formula & case & method & remark & minimum segregation energy over all sites, relative to a substitutional site in bulk Ru (negative if bound) [eV] \\
\hline
hcp-Ru STGB (11$\bar{2}$4)[1$\bar{1}$00] with Ag solute & one solute atom per 0.65 nm² & RPBE & the same calculation in r2SCAN missed its lab check & -1.19 \\